{"formula": "Au2AgCu2In", "sg": "P-6m2", "xc": "DFT-r2SCAN", "density of states within about 0.2 eV of the Fermi level [states/eV per atom]": 0.284}
{"formula": "trigonal PS2", "sg": "P-3m1", "xc": "PET-OMAD-S (machine-learned potential)", "remark": "doubtful: it includes the strain energy of another functional's geometry", "formation energy [eV per atom]": -0.14}